DFT results

majindeite (Mg₂Mo₃O₈) was studied in r2SCAN+U, where its energy above hull equals 68 meV/atom and its density equals 5.41 g/cm³. A dilute Mo solute in Rh (Fm-3m) was studied in r2SCAN (remark: it replaces Rh), where its heat of solution from its element equals -1.01 eV, its heat of solution at saturation equals 0.23 eV, its change of volume equals 1.5 Å³ per solute atom and its strongest binding with a neighbouring vacancy equals -0.11 eV. The (101) surface plane of Ag1 Cu1 Ge1 Te4 Zn1 (I4̄) (half a layer of Zn termination above Te) was studied in r2SCAN+rVV10, where its mean surface energy equals 0.48 J/m² and its mean tensile surface stress averaged over directions equals 0.0 N/m. A Cs-site vacancy in Cs3 H5 Zn1 (I4/mcm) (Wyckoff site 8h, x = 0.18, y = 0.68, z = 0, in equilibrium with the competing phases the compound would decompose into) was studied in r2SCAN with HSE06 band edges (remark: further charges may be stable), where its formation energy with Fermi level at valence band top (charge 0) equals 2.77 eV and its formation energy with Fermi level at valence band top (charge -1) equals 3.40 eV. Within r2SCAN, the (110) surface plane of half-Heusler TiCoAs (F4̄3m) (TiCoAs termination above TiCoAs) is found to have a filled surface states above valence top of 0.40 eV, an empty surface states below conduction bottom of 0.85 eV and a tensile surface stress averaged over directions of 1.4 N/m. Within r2SCAN, the (112̄) surface plane of O12 Ru2 Y5 (C2/m) (O termination above RuO₄) is found to have a moment within spheres of topmost atoms (Ru) of 1.31 μB. Within r2SCAN, Al on C's site next to a vacancy of C in C (Fd-3m) is found to have a transition level above valence band (+1/0) of 0.31 eV, a transition level above valence band (0/-1) of 1.00 eV and a transition level above valence band (-1/-2) of 2.41 eV. Mg on Li's site in Na2Li(NH2)3 (P42/m) (in equilibrium with the phases into which the crystal would decompose) was studied in r2SCAN with HSE06 band edges, where its formation energy with Fermi level in mid gap equals -0.71 eV. Within r2SCAN+rVV10 with HSE06 band edges, a substitutional F impurity at the Se site in S1 Se1 Si1 (P2₁/c) is found to have a unpaired electrons (charge +1) of 0.00, a unpaired electrons (charge 0) of 1 and a unpaired electrons (charge -1) of 0.00. Within r2SCAN with HSE06 band edges, a substitutional N impurity at the O site in O2 Rb1 Y1 (R3̄m) (at the chemical potential limit most favorable to the defect) is found to have a formation energy with Fermi level in mid gap of 2.19 eV. Within r2SCAN, a pair made of a Si-site vacancy and a substitutional As impurity at the Si site in low quartz (SiO₂) is found to have a binding energy (positive if they attract) (As_Si(+1) + v_Si(-1) → As_Si–v_Si(0)) of 2.65 eV. Within HSE06, a pair made of an O-site vacancy and a substitutional F impurity at the O site in theta-Al₂O₃ is found to have a binding energy (positive if they attract) (F_O(+1) + v_O(+2) → F_O–v_O(+3)) of -0.73 eV, a binding energy (positive if they attract) (F_O(+1) + v_O(0) → F_O–v_O(+1)) of 0.25 eV, a binding energy (positive if they attract) (F_O(0) + v_O(0) → F_O–v_O(0)) of 0.83 eV and a binding energy (positive if they attract) (F_O(-1) + v_O(0) → F_O–v_O(-1)) of 0.74 eV. Within r2SCAN, a neutral In-site vacancy in Au1 Ca1 In1 (Pnma) (In-rich) is found to have a formation energy of 1.7 eV. A neutral Cd vacancy in CdO (Fm-3m) (Cd-rich) was studied in r2SCAN, where its formation energy equals 4.5 eV. The (114) surface plane of Ru1 Zn3 (I4/mmm) (Ru1 Zn3 termination above Ru1 Zn3) was studied in r2SCAN, where its outer atoms move out from slab middle (Ru) equals -0.21 Å. A neutral C-site vacancy in C4 Ir1 Sc3 (Immm) (C-rich) was studied in r2SCAN, where its unrelaxed formation energy equals 1.88 eV and its change of net moment equals 0.0 μB. Within r2SCAN, the (101̄1) surface plane of Al3 Ru1 Sc2 (P6₃/mmc) (half a layer of Ru termination above 2 Al) is found to have a surface energy of 1.8 J/m². Within r2SCAN with HSE06 band edges, a substitutional Be impurity at the B site in B1 O3 Sb1 Sr3 (P6₃/mmc) (at the chemical potential limit most favorable to the defect) (remark: further charges may be stable) is found to have a formation energy with Fermi level in mid gap of -0.09 eV. Within r2SCAN+rVV10 with HSE06 band edges, Te on Hg's site in HgCdTe2 (P-4m2) (remark: further charges may be stable) is found to have a zero phonon line (electron capture at charge +1) of 0.42 eV, a relaxation energy (electron capture at charge +1) of 0.41 eV, a mean phonon energy (electron capture at charge +1) of 12 meV, a lower bound on the Huang Rhys factor (electron capture at charge +1) of 33.5 and a classical barrier to nonradiative capture (electron capture at charge +1) of 0.00 eV. The (001) surface plane of Rh2O3(III)-type In₂O₃ (O termination above In and O) was studied in r2SCAN, where its filled surface states above valence top equals 0.34 eV and its tensile surface stress averaged over directions equals 0.0 N/m. A neutral Al-site vacancy in Al7 N8 Sc1 (Cm) (Wyckoff position 4b (0.34, 0.25, 0.17), in the Al-rich limit) was studied in r2SCAN, where its unrelaxed formation energy equals 10.22 eV and its change of net moment equals 3 μB. A substitutional Ta impurity at the Mo site in MoO₃-II (P2₁/m) (assuming phase equilibrium with the bulk decomposition products) was studied in r2SCAN+rVV10 with HSE06 band edges (remark: further charges may be stable), where its formation energy with Fermi level in mid gap equals 2.01 eV. Within r2SCAN+rVV10, the (001) surface plane of Gd1 H2 N1 O5 (P2₁) (O (out of NO₂) termination above NO (out of NO₂) and O, from the bulk band edges) is found to have an electron affinity of 4.8 eV. An In-on-W antisite in In6 O12 W1 (R3̄) was studied in r2SCAN with HSE06 band edges (remark: further charges may be stable), where its unpaired electrons (charge +1) equals 0.00, its unpaired electrons (charge 0) equals 1 and its unpaired electrons (charge -3) equals 0.00. Within r2SCAN, the (100) surface plane of Al3 La2 Mg1 Pd4 (P4̄m2) (LaPd₂Al₂ termination above LaMgPd₂Al) is found to have a work function of 3.8 eV. Within r2SCAN, the (102) surface plane of Ag1 Cu2 S4 Sb1 (I4̄2m) (Ag1 Cu2 S4 Sb1 termination above Ag1 Cu2 S4 Sb1) is found to have an outer atoms move out from slab middle (Ag) of -0.47 Å and an outer atoms move out from slab middle (Sb) of 0.20 Å. The (110) surface plane of Heusler ScCu₂Al (ScCu₂Al termination above ScCu₂Al) was studied in r2SCAN, where its work function equals 3.8 eV. Within HSE06, a pair made of a substitutional Mg impurity at the Hf site and a substitutional La impurity at the Hf site in Hf1 O4 Zr1 (Pc) (ordered alloy) (remark: the host may rearrange around La_Hf–Mg_Hf(+2); shallow levels aren't counted) is found to have a highest stable charge of 2 e. Sc on Hf's site next to Ta on Hf's site in HfO2 (Pca21) was studied in PBE0 (remark: some electrons of Sc_Hf–Ta_Hf(-5) may be the host's own; Sc_Hf–Ta_Hf(-5) may not be converged; some electrons of Ta_Hf(-4) may be the host's own), where its binding energy (positive if they attract) (Sc_Hf(-1) + Ta_Hf(-4) → Sc_Hf–Ta_Hf(-5)) equals -0.50 eV. Within r2SCAN with HSE06 band edges, a substitutional P impurity at the Si site in orthorhombic Ba₂SiO₄ (Pnma) (remark: further charges may be stable) is found to have a transition level above valence band (+1/-1) of 5.33 eV and a transition level below conduction band (+1/-1) of 1.09 eV. The (0001) surface of Hf5Al2C3 (R-3m) (ending in Al over Hf and C) was studied in r2SCAN, where its work function equals 4.2 eV. Within HSE06, interstitial O in Ba5Ta4O15 (P-3m1) (remark: further charges may be stable) is found to have a transition level above valence band (0/-2) of 3.51 eV and a transition level below conduction band (0/-2) of 1.02 eV.